- SiH2 adsorbed on α-cristobalite SiO2(101) with 4.9 single silanols per nm², coverage 0.61 per nm², reacted: SiOH3 (with OH from the surface, on Si): RPBE-D3//r2SCAN+rVV10 (remark: the same calculation in r2SCAN+rVV10 missed its lab check; other products may be lower) reactive adsorption energy from the gas (negative if exothermic) -2.33 eV
- amorphous Al₂O₃ bearing 7.2 OH per nm², with adsorbed SiBr₄, coverage 0.90 per nm², reacted: split into SiOHBr3 (with OH from the surface, unbound) and Br (on Al), 1 Br-Si bond opened: rev-vdW-DF2//r2SCAN+rVV10 (remark: not checked against measurements; one small patch, and a learned potential made the glass; the surface is metastable, as it has a lower form; other products may be lower) reactive adsorption energy from the gas (negative if exothermic) -1.47 eV